DFT results

Formula & Space group & experiment & Functional & Remark & Result \\
\hline
MnCu$_{12}$Ga$_{3}$ & #123 & - & r2SCAN & - & largest spin moment within a sphere 3.94 μB \\
BaAg$_{2}$AuIn & #44 & - & r2SCAN & - & interband ε2 (3 eV) 4.8; interband ε2 (5 eV) 4.5 \\
Tm3GaO6 & Cmc21 & - & HSE06 & 4f levels left out & computed least direct gap 5.46 eV \\
PdAu$_{2}$Ga$_{4}$ & #12 & - & r2SCAN & - & electrons per atom (filled shells, Pd 4d) 9.3; band centre from the Fermi level (filled shells, Pd 4d) -3.57 eV; electrons per atom (filled shells, Au 5d) 9.5; band centre from the Fermi level (filled shells, Au 5d) -5.25 eV; electrons per atom (filled shells, Ga 4s) 1.3; band centre from the Fermi level (filled shells, Ga 4s) -6.14 eV \\
NaLiH2 & R-3m & - & r2SCAN & - & electron density of states mass 1.8 m_e; effective density of conduction states at 300 K 5.9e+19 per cm³; distance to the next conduction band 0.12 eV; hole mass 1.2 m_e; hole density of states mass 11 m_e; effective density of valence states at 300 K 9.2e+20 per cm³ \\
CaCu2Ga2 & I4/mmm & - & r2SCAN & - & volume 17.6 Å³ per atom \\
CaNb2O6 & C2/m & - & r2SCAN & - & mean Bader charge (Ca) 1.67 e; mean Bader charge (Nb) 2.82 e; mean Bader charge (O) -1.22 e \\
Pd5ZnAl2 & Pbam & - & r2SCAN & - & mean Bader basin volume (Pd) 17.8 Å³; mean Bader basin volume (Zn) 10.8 Å³; mean Bader basin volume (Al) 6.9 Å³ \\
ScFe$_{4}$Ga & #216 & - & r2SCAN & metallic, and in good metals electrons carry most of the heat & bulk over shear modulus 1.60; longitudinal sound speed 5.09 km/s; transverse sound speed 2.97 km/s; mean sound speed 3.29 km/s; Debye temperature 409 K; minimum lattice thermal conductivity 1.1 W/(m K) \\
Li2SrOsCl8 & P-1 & - & r2SCAN+rVV10 & - & magnetic moment 0.00 μB per atom \\
Hf2CrZn & P4/mmm & - & r2SCAN & - & resistivity times mean free path along worst axis 24.1 ×10⁻¹⁶ Ω m²; spin polarisation of current -16 % \\
C14H12N4O3 & P-1 & - & r2SCAN+rVV10 & - & mean Bader charge (C) 0.48 e; mean Bader charge (H) 0.09 e; mean Bader charge (O) -1.20 e; mean Bader charge (N) -1.06 e \\
MgAl7 & Fm-3m & - & r2SCAN & - & interband ε2 (0.5 eV) 110; interband ε2 (0.75 eV) 88; interband ε2 (1 eV) 82; interband ε2 (1.25 eV) 37; interband ε2 (1.5 eV) 29; interband ε2 (2 eV) 37 \\
monoclinic GeP & - & GeP (tetragonal high-pressure phase (distorted NaCl), quenched, I4mm): density = 4.9 g/cm³ (X-ray density) & r2SCAN+rVV10 & - & shear modulus 27.3 GPa; Young's modulus 64.7 GPa; Poisson ratio 0.19; density 4.02 g/cm³; hydrostatic bulk modulus 19.2 GPa; universal anisotropy index 5.9 \\
FeV$_{2}$O$_{4}$ & #88 & - & r2SCAN+U & - & bulk over shear modulus 3.22; longitudinal sound speed 7.32 km/s; transverse sound speed 3.43 km/s; mean sound speed 3.86 km/s; Debye temperature 519 K; minimum lattice thermal conductivity 1.6 W/(m K) \\
La$_{6}$RuZn$_{5}$ & #71 & - & r2SCAN & - & electrons per atom (filled shells, La 5d) 2.6; band centre from the Fermi level (filled shells, La 5d) -1.70 eV; electrons per atom (filled shells, La 4f) 0.2; band centre from the Fermi level (filled shells, La 4f) -1.07 eV; electrons per atom (filled shells, Ru 4d) 7.4; band centre from the Fermi level (filled shells, Ru 4d) -1.74 eV \\
RhCu$_{7}$ & #225 & - & r2SCAN & - & nearest neighbours (Cu–Cu) 2.56 Å; nearest neighbours (Rh–Cu) 2.56 Å \\
Ru$_{6}$SiP$_{3}$ & #11 & - & r2SCAN & - & formation energy -0.44 eV per atom \\
Pd$_{6}$SnTe$_{2}$ & #107 & - & r2SCAN & - & width of hyperbolic range 0.00 eV; mean interband ε2 from 800 to 2500 nm 46 \\
RbIn$_{2}$NpCl$_{6}$ & #146 & - & r2SCAN+U & - & other spins edge below the valence band top 0.79 eV; other spins edge above the conduction band bottom 0.36 eV \\
K$_{2}$Cu$_{2}$PdCl$_{6}$ & #12 & - & r2SCAN+rVV10 shifted to the HSE06 gap & - & computed onset above band gap 0.13 eV; onset of direct absorption at 10 per μm 2.14 eV; direct absorption at 589 nm 4.3 per μm; efficiency of an ideal solar cell 0.5 μm thick by direct absorption 21.9 % \\
C$_{19}$H$_{13}$NO & #2 & - & r2SCAN+rVV10 shifted to the HSE06 gap & - & refractive index at long wavelengths 1.93; electronic permittivity 3.72; refractive index at 589 nm 2.03; birefringence at long wavelengths 0.412; birefringence at 589 nm 0.518; Abbe number 10 \\
C$_{12}$H$_{8}$CoN$_{10}$ & #12 & - & r2SCAN+rVV10 shifted to the HSE06 gap & - & refractive index at long wavelengths 1.77; electronic permittivity 3.14; refractive index at 589 nm 1.82; birefringence at long wavelengths 0.098; birefringence at 589 nm 0.133; Abbe number 22 \\
Rh6 Si4 U1 & P-6m2 & - & r2SCAN & - & reflectance (450 nm) 49 %; reflectance (550 nm) 53 %; reflectance (633 nm) 56 %; reflectance (650 nm) 56 % \\